compound & system & method & remark & result \\
\hline
Si & substitutional Sn atom adjacent to N in an interstitial position (Sn$_{Si}$–N$_{i}$), charge 0, Cs symmetry, atom: the defect's N, with 3 Si as neighbours & r2SCAN & - & highest local vibrational mode (LVM) frequency with only this atom allowed to move 818 1/cm; Einstein-oscillator wavenumber ν̃_E for one atom vibrating along its second-stiffest axis in an otherwise rigid lattice 689 1/cm; single-atom vibrational frequency in the softest direction with all other atoms frozen 272 1/cm \\
gas-phase reaction Al(C2H5)F2 → AlF2 + C2H5 & - & ωB97M-V//PBE0-D3(BJ) & not checked against measurements & ΔH$_r$(T = 298 K) 339.4 kJ/mol \\
m-HfO$_2$ & In on the Hf site adjacent to S on the O site (InHf–SO), charge +3, at a 4-fold site of O, C1 symmetry, local vibrational mode: the highest of 2, mainly a stretch of O-S & r2SCAN & may lie within the host's longitudinal optical band & fractional contribution to the kinetic energy of the mode from one oxygen atom located 1.59 Å from the defect sulfur 0.56; mode kinetic energy fraction on the defect S 0.27; fractional contribution to the kinetic energy of the mode from one oxygen atom located 1.62 Å from the defect sulfur 0.08 \\
bare TiN(100) surface & reaction SiMe3(NMe2) → SiMe3* + NMe2* (dissociative adsorption), periodic surface cell, 1.16 nm² & RPBE//r2SCAN+rVV10 & r2SCAN+rVV10 missed its lab check on barriers; a lower path may exist; its electronic state is in doubt & ΔE‡ (from the adsorbed state) 1.52 eV; apparent activation energy (TS relative to the separated reactants) 2.20 eV; reverse activation energy 0.42 eV; max(E$_j$ − E$_i$) over all states i and later states j of the reaction path 2.20 eV \\